{"compound": "diffusion of the N vacancy along the (11-22) twin boundary in WC-type TaN", "method": "PBEsol", "remark": "not checked against measurements", "defect segregation energy, E_seg, from the TaN bulk to the boundary (negative for attraction) [eV]": -1.46}